Calculated properties

hexagonal FrLuS₂ (space group No. 194) by r2SCAN+D3(BJ) => volume 28.1 Å³/atom
rhombohedral Mo₂GaC (space group No. 160) by r2SCAN+rVV10 => volume 13.1 Å³/atom
trigonal Ga₂AlN₂As (space group No. 156), at p = 6 GPa by r²SCAN => volume 13.7 Å³/atom
triclinic In₄S₂Te₃Se (space group No. 1), +2% biaxial strain parallel to (010) by SevenNet-0 (machine-learned potential) => volume 34.7 Å³/atom
monoclinic Tl₂LiAgThO₄ (space group No. 8) by MACE-MPA-0 (machine-learned potential) => volume 22.9 Å³/atom
trigonal Cd₂SiO₄ (space group No. 164) by LDA => volume 12.8 Å³/atom
monoclinic Pb₃SnS₄ (space group No. 12) by GAM => volume 28.3 Å³/atom
tetragonal Cs₂SeF₂Cl₄ (space group No. 139), +0.75% [110] uniaxial strain by r²SCAN => volume 29.2 Å³/atom
tetragonal ordered Ge₀.₁₂₅Si₀.₈₇₅ (space group No. 121) by GGA-PBEsol => volume 20.3 Å³/atom
cubic Rh₃Ga (space group No. 221) by MS0 => volume 13.6 Å³/atom
cubic ZrFe₄Au (space group No. 216), -1.5% biaxial strain parallel to (001) by r²SCAN => volume 13.9 Å³/atom
monoclinic PdSiS₃ (space group No. 12), -2.25% [010] uniaxial strain by rVV10 => volume 21.0 Å³/atom
trigonal HfTi₂C₂N (space group No. 156) by SCAN => volume 10.6 Å³/atom
HfZr3Pb8 (space group Cm) by r²SCAN => volume 25.3 Å³/atom
orthorhombic Hf₂CrN₃ (space group No. 71), -1.5% biaxial strain parallel to (001) by HSE06 => volume 10.7 Å³/atom
hexagonal Pt₂B (space group No. 194), +1.5% biaxial strain parallel to (0001) by PET-OMat-S (machine-learned potential) => volume 13.2 Å³/atom